DFT results

Calculations on the reaction Si-O + NH3 → Si-NH2 + H-O of one molecule with one Si-O bond in amorphous Y2Si2O7 (at one 1.67 Å bond picked as typical, with the attacked Si bonded to 4 O, and the leaving O to 2 Si at an angle of 123° to the bond) with r2SCAN+rVV10 (remark: a learned potential made the glass) yield a calculated HOMO–LUMO gap at Γ of the initial molecule-free cell of 4.90 eV, a calculated band gap E$_g$ of the simulation cell (Γ point, pre-reactive complex) of 4.88 eV, a calculated zone-centre energy gap of the cell at the reaction's saddle point of 4.82 eV and a calculated E$_g$(Γ) of the product cell of 4.82 eV.

With PBE0-D3(BJ) on r2SCAN+rVV10 geometries, we obtain for the reaction Ge-Se + H2 → Ge-H + H-Se of one molecule with one Ge-Se bond in amorphous GeSe network (at one 2.53 Å bond picked for a low transition state, with the attacked Ge bonded to 2 Se and 1 Ge, and the leaving Se to 2 Ge at an angle of 99° to the bond) (remark: a learned potential made the glass) a calculated HOMO–LUMO gap at Γ of the initial molecule-free cell of 1.99 eV, a calculated band gap E$_g$ of the simulation cell (Γ point, pre-reactive complex) of 2.01 eV and a calculated E$_g$(Γ) of the product cell of 2.06 eV.

With PBE0-D3(BJ) on r2SCAN+rVV10 geometries, we obtain for the reaction Si-H + H2S → Si-SH + H2 of one molecule with one Si-H bond in a-Si:H (10% H, H$_{12}$Si$_{108}$ cell) (at one 1.5 Å bond picked for a low transition state, with the attacked Si bonded to 1 H and 3 Si, and the leaving H to 1 Si) (remark: a learned potential made the glass; the highest of 3 saddles; a higher saddle may lie on the way; the gap nearly closes, so one determinant may be unreliable) a calculated zone-centre energy gap of the cell at the reaction's saddle point of 1.50 eV.

Calculations on the reaction In-O + HBr → In-Br + H-O of one molecule with one In-O bond in amorphous InGaZnO$_4$ network (at one 2.2 Å bond picked as typical, with the attacked In bonded to 5 O, and the leaving O to 2 Zn and 2 In at angles of 103°, 104° and 105° to the bond) with PBE0-D3(BJ) on r2SCAN+rVV10 geometries (remark: a learned potential made the glass) yield a calculated HOMO–LUMO gap at Γ of the initial molecule-free cell of 3.24 eV.

With PBE0-D3(BJ) on r2SCAN+rVV10 geometries, we obtain for the reaction Al-O + NH3 → Al-NH2 + H-O of one molecule with one Al-O bond in amorphous LaAlO3 (at one 1.79 Å bond picked as typical, with the attacked Al bonded to 4 O, and the leaving O to 2 Al and 1 La at angles of 93° and 126° to the bond) (remark: a learned potential made the glass; the attacked bond doesn't fully break) a calculated zone-centre energy gap of the cell at the reaction's saddle point of 5.94 eV and a calculated E$_g$(Γ) of the product cell of 5.89 eV.

With PBE0-D3(BJ) on r2SCAN+rVV10 geometries, we obtain for the reaction La-O + NH3 → La-NH2 + H-O of one molecule with one La-O bond in amorphous La$_2$Si$_2$O$_7$ network (at one 2.68 Å bond picked as typical, with the attacked La bonded to 7 O, and the leaving O to 1 Si and 3 La at angles of 88°, 102° and 105° to the bond) (remark: a learned potential made the glass) a calculated HOMO–LUMO gap at Γ of the initial molecule-free cell of 6.96 eV, a calculated band gap E$_g$ of the simulation cell (Γ point, pre-reactive complex) of 6.82 eV and a calculated E$_g$(Γ) of the product cell of 6.42 eV.

Calculations on the reaction Si-O + H2S → Si-SH + H-O of one molecule with one Si-O bond in BPSG with an atomic ratio B:P:Si = 3:2:14 (modeled as Si$_{28}$B$_6$P$_4$O$_{75}$) (at one 1.6 Å bond picked for a low product, with the attacked Si bonded to 4 O, and the leaving O to 1 B and 1 Si at an angle of 140° to the bond) with PBE0-D3(BJ) on r2SCAN+rVV10 geometries (remark: the glass is a bond-switching model) yield a calculated HOMO–LUMO gap at Γ of the initial molecule-free cell of 7.63 eV, a calculated band gap E$_g$ of the simulation cell (Γ point, pre-reactive complex) of 6.28 eV, a calculated zone-centre energy gap of the cell at the reaction's saddle point of 6.55 eV and a calculated E$_g$(Γ) of the product cell of 6.89 eV.

Calculations on the reaction Si-C + HCl → Si-Cl + H-C of one molecule with one Si-C bond in hydrogenated amorphous silicon carbonitride (SiCN:H) with 21% H (modelled as Si46N32C26H28) (at one 1.94 Å bond picked for a low transition state, with the attacked Si bonded to 2 N and 2 C, and the leaving C to 4 Si at angles of 85°, 91° and 134° to the bond) with PBE0-D3(BJ) on r2SCAN+rVV10 geometries (remark: the glass is a bond-switching model; this glass's gap and easiest reactions may be those of defects; the highest of 2 saddles; a higher saddle may lie on the way) yield a calculated zone-centre energy gap of the cell at the reaction's saddle point of 3.24 eV.

Calculations on the reaction Ta-N + HCl → Ta-Cl + H-N of one molecule with one Ta-N bond in amorphous Ta3N5 (at one 1.94 Å bond picked for a low product, with the attacked Ta bonded to 5 N, and the leaving N to 3 Ta at angles of 100° and 102° to the bond) with PBE0-D3(BJ) on r2SCAN+rVV10 geometries (remark: a learned potential made the glass; the molecule falls apart with no barrier; the attacked bond doesn't fully break) yield a calculated E$_g$(Γ) of the product cell of 3.04 eV.

Calculations on the reaction Hf-O + H2 → Hf-H + H-O of one molecule with one Hf-O bond in amorphous HfAl$_2$O$_5$ network (at one 2.11 Å bond picked as typical, with the attacked Hf bonded to 8 O, and the leaving O to 2 Al and 1 Hf at angles of 106° and 113° to the bond) with PBE0-D3(BJ) on r2SCAN+rVV10 geometries (remark: a learned potential made the glass; the attacked bond doesn't fully break) yield a calculated zone-centre energy gap of the cell at the reaction's saddle point of 6.07 eV and a calculated E$_g$(Γ) of the product cell of 5.78 eV.

With r2SCAN+rVV10, we obtain for the reaction Te-O + NH3 → Te-NH2 + H-O of one molecule with one Te-O bond in amorphous TeO$_2$ network (at one 1.99 Å bond picked as typical, with the attacked Te bonded to 4 O, and the leaving O to 2 Te at an angle of 123° to the bond) (remark: a learned potential made the glass; the attacked bond doesn't fully break) a calculated zone-centre energy gap of the cell at the reaction's saddle point of 2.91 eV and a calculated E$_g$(Γ) of the product cell of 2.78 eV.

Calculations on the reaction Hf-O + HCl → Hf-Cl + H-O of one molecule with one Hf-O bond in amorphous Hf$_2$Si$_2$O$_5$N$_2$ network (at one 2.04 Å bond picked for a low transition state, with the attacked Hf bonded to 2 N and 3 O, and the leaving O to 3 Hf at angles of 100° and 143° to the bond) with PBE0-D3(BJ) on r2SCAN+rVV10 geometries (remark: a learned potential made the glass; the molecule splits at another bond first; the attacked bond doesn't fully break) yield a calculated E$_g$(Γ) of the product cell of 4.56 eV.